Computed values

Formula, Case, Functional, Remark, Quadrupole coupling C_Q of ¹⁷O [MHz]
amorphous InGaZnO4 cooled from the melt at 3 K/ps, "O atom (bonded to 2 Ga and 1 Zn; 2.48 Å from the defect) at an O vacancy holding one H (charge -1; as H on metal; the missing O was bonded to 3 Ga; nearest metals Ga at 1.9 Å, Ga at 2.4 Å, Ga at 2.5 Å, Ga at 2.7 Å and Zn at 3.4 Å)", HSE06 on r2SCAN geometries, "such values missed their lab check; a learned potential made the glass; it may ionize in a larger cell; metals trap two of the electrons, and in HSE06 such forms are almost never as stable as charge +1", 5.57